## RbKMoCl4Br2 (space group No. 5), under uniaxial strain of +1.2% in the [001] direction
GGA-PBEsol results
magnetization M: 0.22 μ_B/atom

## TiMn2 (space group No. 227), tetrahedral spin order
LDA results
magnetization M: 0.00 μ_B/atom

## CrFeIr2 (space group No. 47)
PBEsol+SOC results
remark: doubtful
magnetization M: 0.39 μ_B/atom

## CoMnO2F2 (space group No. 65), with the lattice vectors of CrMnO2F2
rVV10 results
magnetization M: 1.00 μ_B/atom

## HfVSeTe3 (space group No. 6)
EV93 results
magnetization M: 0.22 μ_B/atom

## Mn3FeAl4 (space group P4/mmm), -3% uniaxial strain along [001]
GGA-PBEsol results
magnetization M: 0.77 μ_B/atom

## Co5Al (space group No. 189), pressurized to 8 GPa
SOGGA11 results
magnetization M: 1.11 μ_B/atom

## Rb2BaIrO4 (space group No. 115)
optPBE-vdW results
magnetization M: 0.00 μ_B/atom

## MnFeO2F2 (space group No. 26)
PBE+U results
magnetization M: 0.17 μ_B/atom

## trimanganese silicide (Mn3Si) (space group No. 194), with the lattice vectors of Mn3Ge
r²SCAN results
magnetization M: 2.60 μ_B/atom

## V2FeNi3 (space group No. 123)
HSE results
magnetization M: 0.60 μ_B/atom

## FeIr3Ga2 (space group No. 123), biaxially strained by +2% in the (110) plane
r²SCAN results
magnetization M: 0.73 μ_B/atom

## HfZrVS6 (space group No. 146), with the lattice vectors of HfZrVSe6
r2SCAN+D3(BJ) results
magnetization M: 0.11 μ_B/atom

## Co3CuNi4 (space group P4/mmm)
r²SCAN results
magnetization M: 1.00 μ_B/atom

## NpNi2Si2 (space group No. 139), (110) plane strained biaxially by +2.25%, remaining dimensions unchanged
GGA-PBEsol results
magnetization M: 0.00 μ_B/atom

## Ti3Co3RuAl (space group C2221), +4.5% shear strain between [100] and [010]
GGA-PBEsol results
magnetization M: 0.20 μ_B/atom

## Zr4CrN5 (space group No. 166)
rev-vdW-DF2 results
magnetization M: 0.21 μ_B/atom

## LaMn3O4 (space group Pm-3n)
r²SCAN results
magnetization M: 1.53 μ_B/atom

## UAu2Si2 (space group P4/nmm)
r²SCAN results
remark: not the ground state
magnetization M: 0.54 μ_B/atom

## Na2CuF4 (space group P21/c), +2.4% biaxial strain in the (010) plane
GGA-PBEsol results
magnetization M: 0.14 μ_B/atom

## CrGaSe3 (space group No. 11), FM ordering
CAM-B3LYP results
magnetization M: 0.60 μ_B/atom

## CoCu5Ni2 (space group No. 139)
AM05+SOC results
magnetization M: 0.19 μ_B/atom

## Ba2SrRuS6 (space group I4/m)
r²SCAN results
magnetization M: 0.01 μ_B/atom

## Tl2FeFCl3 (space group No. 71)
GGA-PBEsol results
remark: not the ground state
magnetization M: 0.57 μ_B/atom

## CuCr2SnO6 (space group R3)
TPSS results
remark: doubtful: the cells may be in different spin or electronic states, so their differences needn't come from the stated change
magnetization M: 0.61 μ_B/atom

## Rb3CrSe4 (space group No. 217)
LDA results
magnetization M: 0.12 μ_B/atom

## Co2ScO6 (space group P-31m), on the lattice of Co2BiO6
HSE results
magnetization M: 0.33 μ_B/atom

## NdCuPb (space group No. 194)
HSE results
remark: not the ground state
magnetization M: 1.02 μ_B/atom

## CrAu4Mg3 (space group No. 139)
r²SCAN results
remark: not the ground state
magnetization M: 0.52 μ_B/atom

## Pb2RuTaO6 (space group P4/mmm), at 10 GPa
r²SCAN results
magnetization M: 0.10 μ_B/atom

## MnPdSeS3 (space group No. 8), under uniaxial strain of +0.8% in the [010] direction
LDA results
magnetization M: 0.45 μ_B/atom

## Fr2CuCl5 (space group P4/mmm), +1.5% biaxial strain in the (001) plane, other dimensions held
HSE results
remark: doubtful: the k-mesh, or the interpolation on it, may be too coarse
magnetization M: 0.19 μ_B/atom